First-principles data

hexagonal La2O3 in P-3m1, Si on La's site next to interstitial H, charge 0; r2SCAN; atoms-in-molecules (AIM) charge of one oxygen atom 0.7 Å from the defect's center: -1.55 e; atoms-in-molecules (AIM) charge of one lanthanum atom 2.0 Å from the defect's center: 2.07 e; atoms-in-molecules (AIM) charge of one oxygen atom 2.5 Å from the defect's center: -1.53 e; avg. Bader charge (2 La sites, 2.5 Å from defect center): 2.09 e; avg. Bader charge (2 O sites, 2.8 Å from defect center): -1.36 e; avg. Bader charge (2 O sites, 3.3 Å from defect center): -1.56 e
alpha-Al₂O₃, La-F pair (LaAl–FO), charge -1, atom: O with 3 Al at 1.83 to 1.86 Å, 1 F at 2.22 Å and 1 La at 2.59 Å, 2.2 Å from the defect; r2SCAN; ground-state Bader charge of O: -1.62 e; shift in the QTAIM atomic charge of O from its value in the defect-free crystal: 0.05 e
hydroxylated monoclinic HfO₂ (001) facet with 7.6 μ-OH groups per nm², surface O atom (bonded to H and 2 Hf, and to Si of the adsorbate; 0.2 Å above the adsorbate-free surface's top heavy atom) beside the adsorbed product of the step O-H* + Si2Cl6 → O-Si(SiCl3)Cl2* + HCl (SiCl3 = trichlorosilyl), 0.95 nm⁻² coverage; r²SCAN on r²SCAN+rVV10 geometries (remark: the product may have lower forms); Bader charge on O in the ground state: -1.42 e; atoms-in-molecules (AIM) charge on O with the core vacancy present and its charge counted: -0.89 e
baddeleyite (O₂Zr), Y-Hf pair (YZr–HfZr), q = -1; r2SCAN; atoms-in-molecules (AIM) charge of one oxygen atom 0.9 Å from the defect's center: -1.37 e; atoms-in-molecules (AIM) charge of one oxygen atom 2.2 Å from the defect's center: -1.31 e; atoms-in-molecules (AIM) charge of one oxygen atom 2.4 Å from the defect's center: -1.31 e; atoms-in-molecules (AIM) charge of one oxygen atom 2.5 Å from the defect's center: -1.31 e; atoms-in-molecules (AIM) charge of one oxygen atom 2.8 Å from the defect's center: -1.36 e; atoms-in-molecules (AIM) charge of one oxygen atom 2.9 Å from the defect's center: -1.36 e
OH-terminated α-cristobalite SiO₂(101) bearing 4.9 single Si–OH groups per square nanometer, surface O atom (bonded to Si, and to B of the adsorbate; 0.1 Å below the adsorbate-free surface's top heavy atom; one of 2 alike) beside the adsorbed product of the step O-H* + O-BCl2* → (O)2BCl* + HCl (earlier: BCl3 binds at O-H and loses Cl as HCl), 0.61 nm⁻² coverage; r²SCAN on r²SCAN+rVV10 geometries (remark: the product may have lower forms); Bader charge on O in the ground state: -1.60 e; atoms-in-molecules (AIM) charge on O with the core vacancy present and its charge counted: -0.90 e; difference between the highest and lowest initial-state O 1s shifts of like atoms: 0.21 eV
zincite (OZn), Mg-Ag pair (MgZn–AgZn), q = -1; r2SCAN; atoms-in-molecules (AIM) charge of one oxygen atom 3.8 Å from the defect's center: -1.25 e; atoms-in-molecules (AIM) charge of one zinc atom 4.0 Å from the defect's center: 1.27 e; atoms-in-molecules (AIM) charge of one zinc atom 4.1 Å from the defect's center: 1.26 e; avg. Bader charge (2 Zn sites, 4.6 Å from defect center): 1.26 e; atoms-in-molecules (AIM) charge of one oxygen atom 4.6 Å from the defect's center: -1.28 e; avg. Bader charge (2 Zn sites, 4.7 Å from defect center): 1.27 e
amorphous InGaZnO4 with 6.9 OH per nm², surface O atom (bonded to Zn and Ga, and to Sn of the adsorbate; 0.5 Å below the adsorbate-free surface's top heavy atom) beside the adsorbed product of the step O-SnMe(NMe2)2* + H2O → O-SnMe(NMe2)(OH)* + HNMe2 (earlier: SnMe(NMe2)3 binds at O-H and loses NMe2 as HNMe2), coverage 0.86 per nm²; r²SCAN on r²SCAN+rVV10 geometries (remark: one small patch, and a learned potential made the glass; the surface is metastable, as it has a lower form; the product may have lower forms); Bader charge on O in the ground state: -1.27 e; atoms-in-molecules (AIM) charge on O with the core vacancy present and its charge counted: -0.78 e
Si(100)-(2×1), with one OH and one H on each dimer, and every OH on the same side of the row, surface O atom (bonded to Si, and to Sn of the adsorbate; level with the adsorbate-free surface's top heavy atom) beside the adsorbed product of the step O-H* + Sn(NMe2)4 → O-Sn(NMe2)3* + HNMe2, coverage 0.85 per nm²; r²SCAN on r²SCAN+rVV10 geometries (remark: the surface is metastable, as it has a lower form; the product may have lower forms); Bader charge on O in the ground state: -1.48 e; atoms-in-molecules (AIM) charge on O with the core vacancy present and its charge counted: -0.89 e
bare β-Ga2O3(010), O atom (bonded to Mo) of intact adsorbed MoO2Cl2, coverage 0.73 per nm²; r²SCAN on r²SCAN+rVV10 geometries (remark: the surface is metastable, as it has a lower form; at best metastable, as a reacted form is lower; less sure, as electrons probably drifted into a level that the hole pulls down); atoms-in-molecules (AIM) charge on O with the core vacancy present and its charge counted: -0.48 e; adsorbate Bader electron gain in the core-hole state (overstates charge transfer): 0.47